Simulation summary

- RuB4 (space group Pmmn), (110) surface: r2SCAN+rVV10 workfunction 5.4 eV
- BaPd3Si(110) (space group Imma): r2SCAN+rVV10 workfunction 3.7 eV
- cuprokalininite (CuCr2S4), (310) surface plane: r2SCAN workfunction 5.8 eV
- ZrPdZn(10-12) (space group P6_3/mmc): r2SCAN workfunction 4.0 eV
- Nd5Si3C(0001) (space group P6_3/mcm): r2SCAN workfunction 2.3 eV
- Sc6O5(10-1) (space group C2/m): r2SCAN+rVV10 workfunction 2.7 eV
- La2Ni (space group C2/m), (10-1) surface: r2SCAN workfunction 2.5 eV
- Fe7Co2 (space group P-3m1), (11-20) surface: r2SCAN workfunction 4.9 eV
- AgAsSe (space group Pnma), (011) surface: r2SCAN+rVV10 workfunction 5.3 eV
- ZrNi2B2(110) (space group I4/mmm), without spin polarization: r2SCAN workfunction 4.2 eV
- Nb2Cr2C3(0001) (space group R-3m): r2SCAN+rVV10 workfunction 4.2 eV
- BiSc3Te2(010) (space group Immm): r2SCAN+rVV10 workfunction 3.5 eV
- Pt4Zn3Al(114) (space group I4/mmm): r2SCAN workfunction 5.0 eV
- Mo2MnB2(210) (space group P4/mbm): r2SCAN workfunction 4.6 eV
- ScMoGe(001) (space group I4/mmm): r2SCAN workfunction 2.9 eV
- SrPd2Pt3(11-21) (space group P6/mmm): r2SCAN workfunction 4.5 eV
- Mg2Rh3Si(100) (space group Cmmm): r2SCAN workfunction 4.4 eV
- Ti3SiN2 (space group P63/mmc), (10-12) surface: PBEsol workfunction 3.5 eV
- Nb3Sb(221) (space group Pm-3n): r2SCAN workfunction 3.8 eV
- Zr3C2 (space group R-3m), (01-15) surface: r2SCAN workfunction 3.5 eV
- Ta4MoFe(110) (space group P4/mmm): r2SCAN workfunction 4.6 eV
- RePt8(100) (space group I4/mmm): r2SCAN workfunction 5.4 eV
- Sc2Pd5Ge3 (space group Cmc21), (100) surface: r2SCAN workfunction 4.3 eV
- RaCu (space group P63/mmc), (0001) surface: r2SCAN+rVV10 workfunction 2.5 eV